DFT results

formula  space group  theory  result
AlPSe  P21/m  r²SCAN+rVV10 shifted to the HSE06 gap  n (λ = 589 nm, E at 10° to a) 2.43; refractive index at 589 nm at 27° to the c axis 2.61; refractive index for 589 nm light polarised parallel to the b-axis 2.79
SnCs2I5Cl  I4mm  r²SCAN+rVV10  energy above the ground-state hull 16 meV per atom; E_coh 2.71 eV/atom; D_calc 4.64 g/cm^3; energy of formation including the spin-orbit interaction -1.192 eV/atom